With r2SCAN+rVV10, we obtain for I4/mcm CuAl2(110) on Fm-3m YN(100) (remark: this method failed a lab check: work of separation) a work of separation of 1.58 J/m².
With r2SCAN+rVV10, we obtain for stannite Ag2ZnSnS4(001) on a c-BN(100) substrate a work of separation of 0.784 J/m², a shortest distance across of 1.84 Å and an interface dipole of -0.175 eV.
With r2SCAN+rVV10, we obtain for monoclinic SrNb2O6(101) on an orthorhombic PdF4(110) substrate a work of separation of 1.50 J/m², a shortest distance across of 1.98 Å and an interface dipole of -1.03 eV.
Calculations on cubic NdB6(111) on a fcc Al(111) substrate with r2SCAN+rVV10 yield a work of separation of 1.41 J/m², a shortest distance across of 2.25 Å and a contact potential of -0.0218 eV.
With r2SCAN+rVV10, we obtain for δ-Ni2Si(001) on an orthorhombic MoO3(100) substrate (remark: this method failed a lab check: work of separation) a work of separation of 1.55 J/m².
Calculations on Fm-3m Ca(100) on Fm-3m Yb(100) with r2SCAN+rVV10 yield a work of separation of 1.28 J/m² and a shortest distance across of 3.82 Å.
With r2SCAN+rVV10, we obtain for C15 MgCu2(100) on a cubic TiC(100) substrate a work of separation of 2.56 J/m², a shortest distance across of 1.88 Å and a contact potential of -0.252 eV.
Calculations on orthorhombic ScSi(010) on a cubic CaO(100) substrate with r2SCAN+rVV10 (remark: this method failed a lab check: work of separation) yield a work of separation of 0.657 J/m².